DFT results

Within HSE06, polar orthorhombic (Pca21) HfO₂ with Zr on 25% of the cation sites (zero external stress, one Hf₂₄Zr₈O₆₄ SQS supercell, one domain, index 1 for the long axis and 3 for the polar axis, pointing along P relative to fluorite) (remark: not checked against measurements) is found to have a piezoelectric tensor element e33 of -1.32 C m⁻², a piezoelectric tensor element e31 of -1.87 C m⁻², a piezoelectric tensor element e32 of -1.49 C m⁻², a piezoelectric tensor element e15 of -0.31 C m⁻² and a piezoelectric tensor element e24 of 0.57 C m⁻². Within rev-vdW-DF2, the reaction SiHF3* → SiHF2* + F* on Ru(0001) (remark: not checked against measurements) is found to have a reaction energy with each species adsorbed separately of -0.67 eV. A Fe substitutional on Si in quartz (SiO₂) (space group P3₂21, No. 154) (charge 0, spin 2, about C2 symmetry, nucleus: Fe with 4 O at 1.74 to 1.76 Å, part of the defect and with the most spin) was studied in DD-PBE0 on HSE06 geometries, where its Voronoi atomic spin population ρ equals 3.700 electrons. A Fe substitutional on Hf in monoclinic HfO₂ (spin-polarized, total moment 5 μB at charge state +1 and 4 μB at charge state 0) was studied in HISS (remark: the spin is unsure; a lower electronic state was found; the host also self-traps holes; such barriers missed their lab check, and real ones can be far lower), where its classical barrier to hole trapping by the defect in charge state 0, from configuration-coordinate curves equals 0.01 eV and its Marcus barrier for hole capture in charge state 0 equals 0.01 eV. An O atom (of a hydroxyl; neighbours In at 2.15 Å (which has 6 O), In at 2.23 Å (5 O); H at 0.963 Å; 0.96 Å from the defect) at interstitial H (charge -1; as a hydroxyl; nearest metals In at 2.7 Å, In at 2.8 Å, Ga at 3.2 Å, In at 3.5 Å and Zn at 3.5 Å) in amorphous InGaZnO4 (cooled at 270 K/ps) was studied in HSE06 on r2SCAN geometries (remark: such values missed their lab check; a learned potential made the glass; it may ionize in a larger cell; metals trap two of the electrons, and in HSE06 such forms are almost never as stable as charge +1), where its ¹⁷O C_Q equals -7.36 MHz and its EFG tensor asymmetry equals 0.67. An O atom (bonded to 2 In and 2 Zn; 2.75 Å from the defect) at an O vacancy holding one H (charge -1; as H on metal; the missing O was bonded to 4 In; nearest metals In at 1.9 Å, In at 2.2 Å, In at 2.3 Å, In at 2.7 Å and Zn at 2.9 Å) in amorphous In-Zn oxide (In:Zn = 1:2) was studied in r²SCAN (remark: not checked against measurements; a learned potential made the glass; it may ionize in a larger cell; metals trap two of the electrons, and in HSE06 such forms are almost never as stable as charge +1; without the cell's charged background, about 0.2 eV higher per unit of positive charge; with the core hole its sign may differ), where its initial-state O 1s core-level shift (CLS) from the mean O binding energy in the defect-free film equals 0.18 eV and its O 1s binding energy shift without final-state effects, relative to the same atom in the absence of the defect equals 0.05 eV. cleavage of hydrogen from surface-bound CH₃, with CH₂ and H both staying adsorbed, on θ-CuAl₂(001) terminated by aluminum was studied in harmonic transition-state theory on optB88-vdW//rev-vdW-DF2 (remark: the same calculation in rev-vdW-DF2 missed its lab check on barriers), where its log10 of the forward rate coefficient in s⁻¹ at 200 °C equals -2.7, its log10 of the forward rate coefficient in s⁻¹ at 300 °C equals -0.1, its log10 of the forward rate coefficient in s⁻¹ at 400 °C equals 1.7 and its 300 °C reverse rate constant per site at unit coverages, log10(k/s⁻¹) equals -0.5. the surface reaction CCHCO_ads → CHC_ads + CO_ads over Mo(110) was studied in r2SCAN+rVV10//rev-vdW-DF2 (remark: not checked against measurements), where its reaction energy with each species adsorbed separately equals -0.70 eV. Within DD-PBE0 on HSE06 geometries, a vacancy on the Al sublattice in theta-Al₂O₃ (space group C2/m, No. 12) (charge 0, spin 3/2, on the Al site with 4 O at a mean 1.77 Å, about C2 symmetry, nucleus: Al with 4 O at 1.75 to 1.79 Å, 3.4 Å from the atom with the most spin, mean of 2 alike) (remark: the ground state is unsure; the isotropic part lacks core polarization) is found to have a ²⁷Al Fermi contact coupling A_iso of -5.50 MHz and a b(²⁷Al) = (A∥ − A_iso)/2 of -0.23 MHz. A Ga atom (bonded to 4 O; 2.92 Å from the defect) at interstitial H (charge +1; as a hydroxyl; nearest metals Zn at 2.5 Å, Zn at 2.6 Å, In at 2.7 Å, In at 2.8 Å and Ga at 2.9 Å) in amorphous In-Ga-Zn oxide (In:Ga:Zn = 1:1:2) was studied in HSE06 on r2SCAN geometries (remark: such values missed their lab check; a learned potential made the glass; includes a lasting rearrangement of the glass), where its C_Q(⁷¹Ga) equals 19.5 MHz. gaseous Co(CF3)(CO)4 was studied in ωB97M-V//PBE0-D3(BJ), where its multiplicity (2S + 1) of the ground state equals 1. the aqueous cleavage of the Ti-N bond of Ti(NH2)3-NHTi(NH2)3 (a cluster model of a nitrogen-rich nitride of Ti) by acid hydrolysis with H3O⁺ (3 further explicit waters, etchant at 1 mol/L, hydrolysis) was studied in PBE0-D3(BJ)/SMD//B3LYP-D4 (remark: this method missed its lab check; the metal has fewer neighbors than in many solids, so may react far more easily than its film; the metal may hold too few waters; ωB97M-V's barriers on metals are below measured ones; forms with a further bridge, which can be much lower, were left out), where its free energy of activation ΔG_act (25 °C, max. rise from reactants or any prior minimum) equals 43.6 kJ mol⁻¹ and its log10 of the per-bond transition state theory rate in s⁻¹ at 25 °C in 1 M etchant equals 5.2. Within transition-state theory on HSE06-D3(BJ)//r2SCAN+rVV10, the reaction Cl* + aniline → NHPh* + HCl on silicon (100) surface, 2×1 dimer reconstruction, with one chlorine atom on each dimer atom (1.18 nm² supercell, gas pressure 10 Pa) (remark: r2SCAN+rVV10 missed its lab check on sticking probabilities; the saddle may be that of another motion) is found to have an Arrhenius activation energy referenced to the adsorbed state at 250 °C of 0.75 eV, a log10 of the forward rate constant from the adsorbed state (s⁻¹) at 250 °C of 3.8, a log10 of the reverse rate constant in s⁻¹ at 250 °C of 6.9 and a log10 of the reaction probability at 250 °C of -9.6. Within RPBE on rescaled r2SCAN geometries, a self-supporting film (orientation (001), thickness 2.98 nm) of TiSi₂ (space group Fddd, No. 70) (a < b < c, 14 atomic layers thick, T = 300 K, transport along [1-10]) (remark: not checked against measurements) is found to have a width-normalised Sharvin conductance GSh/W of 18.2 G₀/nm, an area-specific ballistic conductance G_bal/A of 0.469 ×10¹⁵ S/m², an area-normalized ballistic conductance relative to bulk of 0.765 and a conductivity normalised by its bulk value at the same constant τ of 0.561. MnP-type PtSi was studied in PBEsol (remark: not checked against measurements; the lattice has imaginary phonons at 295 K in one or more functionals), where its Sharvin conductance per unit area through the (111) plane equals 0.447 ×10¹⁵ S/m² and its ballistic conductance per area, mean over all planes equals 0.437 ×10¹⁵ S/m². the gas-phase reaction MgBr2 → MgBr + Br was studied in a collision-limit estimate on ωB97M(2)//PBE0-D3(BJ) (remark: not checked against measurements), where its maximum possible log10 k∞ at 200 °C, k∞ in s⁻¹ equals -26.4, its maximum possible log10 k∞ at 300 °C, k∞ in s⁻¹ equals -18.9 and its maximum possible log10 k∞ at 400 °C, k∞ in s⁻¹ equals -13.6. The reaction Ni* + Cl* + NH3(g) → Ni(NH2)* + HCl(g) at a top Ni atom (originally bonded to 5 Cl) on NiCl₂(10-14) surface (cell area 1.44 nm²) was studied in ωB97M-V//r2SCAN+rVV10 (remark: not checked against measurements), where its reaction energy of the ligand's uptake equals 0.68 eV. Within r²SCAN, an O vacancy in amorphous In-Ga-Zn oxide (In:Ga:Zn = 3:1:2) (168-atom sample no. 7) (remark: a learned potential made the glass; not checked against measurements) is found to have an arithmetic mean of the locally relaxed energies at all O sites, relative to the lowest-energy form found, at charge +2 of 1.62 eV and a standard deviation of the energy over all O sites at charge +2, each only locally relaxed of 0.60 eV. C40 VSi2 (space group P6222) (r2SCAN structure) was studied in HSE06, where its ρλ along the a axis at constant λ equals 21.0 ×10⁻¹⁶ Ω m², its ρλ along the c axis at constant λ equals 19.4 ×10⁻¹⁶ Ω m² and its product of bulk resistivity and electron mean free path ρ0λ (constant λ, conductivity averaged over directions) equals 20.5 ×10⁻¹⁶ Ω m². Within LDA, layered hexagonal Al₀.₆₇Sc₀.₃₃N alloyed with La (8.33% of the cation sublattice), flat layers imposed (lattice-matched in plane to wurtzite (0001), biaxially strained by 0%, one SQS supercell (Al₂₈Sc₁₆La₄N₄₈)) (remark: not checked against measurements) is found to have an a-axis lattice constant of 3.308 angstrom and a lattice parameter c of 4.573 angstrom. Within rev-vdW-DF2, an interstitial hydrogen impurity just beneath the (111) face of rhodium (14.2 H/nm² adlayer (8 per cell), weakest-bound atom placed in its most stable position at most 2.15 Å beneath the surface, all others adsorbed) is found to have a maximum displacement of a substrate atom due to all H atoms in the supercell of 0.07 angstrom and a lattice distortion energy of the host per cell, induced by all H atoms together of 0.21 eV. Within r2SCAN+rVV10//rev-vdW-DF2, the loss of one Cl atom from adsorbed Ti(NH)Cl₂ to the N/Ti-terminated TiN(100) surface, leaving Ti(NH)Cl* and Cl* (remark: the same calculation in rev-vdW-DF2 missed its lab check) is found to have a barrier height from the adsorbed reactant to the transition state of 1.11 eV. Within rev-vdW-DF2, the reaction of surface-bound TiCl₄ with one hydrogen adatom to yield TiCl₃ and HCl, both adsorbed, on the Si-terminated (210) face of TiSi (b axis shortest, a axis longest) is found to have a breaking Ti-Cl bond distance at the TS of 3.39 angstrom, a forming Cl-H bond distance at the TS of 1.42 angstrom, a ν_imag of the transition state (magnitude, slab frozen) of 92 cm^-1, a net charge on the adsorbate at the saddle point (Bader partitioning) of -0.67 e and a ZPE(TS) − ZPE(reactant state) of -0.06 eV. Within DD-r2SCAN + one-dimensional multiphonon theory with HSE06 coupling, a Be substitutional on C in 4H-SiC (space group P6₃mc, No. 186) (at the k site of C, total magnetic moment 2 μ_B for q = 0 and 1 μ_B for q = -1) (remark: the same atoms are lower as another defect; the spin is unsure; from an extrapolated curve; other routes probably dominate; such values missed their lab check badly, and real capture can be far faster) is found to have a direct multiphonon-emission cross section for conduction-band electron capture at room temperature, q = 0 of 8.3e-22 cm² and a direct nonradiative multiphonon hole capture cross section at room temperature, initial charge state -1 of 2.3e-20 cm².